DFT results

orthorhombic ordered Ba0.5Sr0.5AgAs0.5Sb0.5 (Imm2, No. 44)
functional: DFT-r2SCAN
calculated energy band gap: 0.00 eV

orthorhombic Ca2GeS4 (Fddd, No. 70)
functional: DFT-HSE06
calculated energy band gap: 3.24 eV